DFT results

m-HfO$_{2}$(-111) fluorinated to 18.3 F per nm², reaction Hf(CF3COO)2* + 2 F* → Hf vacancy + HfF2(CF3COO)2(g) at a top Hf atom (originally bonded to 6 F; already out on the surface, 6.3 Å from its lattice site), reconstructed surface, 1.31 nm² cell | HSE06-D3(BJ)//r2SCAN+rVV10 (remark: not checked against measurements; the surface has many rebuilt forms, and lower ones may exist; the surface is metastable, as it has a lower form) | desorption energy of the etch product 3.66 eV